When HfZrTi4Mo2C6 (space group Pm) is calculated with r²SCAN, the atomic volume is 12.2 A^3/atom.

We ran WC on CaNiGa6 (space group P4/mmm) (remark: doubtful: it includes the strain energy of another functional's geometry) and found that its formation enthalpy is -0.38 eV per atom.

When Mn2W5 (space group C2/m) is calculated with LDA, the magnetic moment per atom is 0.30 μB per atom.

When CrMnPt6 (space group P4/mmm) (+2% (110) biaxial strain) is calculated with r²SCAN, the atomic volume is 15.3 A^3/atom.

We ran AM05 on Ag3CuIn2 (space group Amm2) and found that its density of states within about 0.2 eV of the Fermi energy is 0.260 states/eV per atom.

We ran rVV10 on C8H8Br4 (space group P21/c) (at 1.5 GPa) (remark: without LO-TO splitting) and found that its highest Γ-point phonon frequency is 3040 cm⁻¹.

We ran r²SCAN on pyrite-type GeN2 (space group Pa-3) (-1% uniaxial strain along [111]) and found that its atomic volume is 8.5 A^3/atom.

When NbMnNiAl (space group F-43m) is calculated with r²SCAN, the elastic modulus C44 is 117.2 GPa, the ν (Hill average) is 0.325, the isotropic aggregate V_P is 6.493 km s⁻¹, the S-wave velocity of the polycrystalline material is 3.308 km s⁻¹ and the elastic Debye temperature θ_D is 467.3 K.

We ran GGA-PBEsol on RhCoAl2 (space group Fm-3m) and found that its elastic modulus C44 is 127.3 GPa, its ν (Hill average) is 0.285, its isotropic aggregate V_P is 6.784 km s⁻¹, its S-wave velocity of the polycrystalline material is 3.718 km s⁻¹ and its elastic Debye temperature θ_D is 535.1 K.

We ran r²SCAN on Y2MnAl4Ge2 (space group I4/mmm) (remark: doubtful: it includes the strain energy of another functional's geometry) and found that its formation enthalpy is -0.55 eV per atom.

When Cu2CdSnO4 (space group C2) is calculated with rev-vdW-DF2, the formation enthalpy is -0.81 eV per atom.

When ScAgSe2 (space group P-421m) is calculated with SevenNet-0 (machine-learned potential) (remark: without LO-TO splitting), the highest Γ-point phonon frequency is 192 cm⁻¹.